Computed values

baddeleyite-type hafnia, B on the Hf site, charge 0, spin 1/2, about C1 symmetry, nucleus: Hf with 7 O at 2.02 to 2.35 Å, 2.11 Å from the atom with the most spin | PBEsol on HSE06 geometries | spin-up minus spin-down electron count in the atom's Voronoi cell: -0.010 electrons
gas-phase ion-pair formation e⁻ + MgH(vinyl) → Mg(vinyl)⁺ + H⁻ + e⁻ | B2GP-PLYP-D3(BJ)//ωB97X-D3(BJ) (remark: not checked against measurements) | thermodynamic threshold energy at 0 K: 9.04 eV